{"compound": "Y2NiPdAl4", "space_group": "#38", "method": "r2SCAN", "formation energy from the elements [eV/atom]": -0.8}
{"compound": "Ac3Ga2CrO9", "space_group": "P-3m1", "method": "r2SCAN+U", "formation energy from the elements [eV/atom]": -3.1}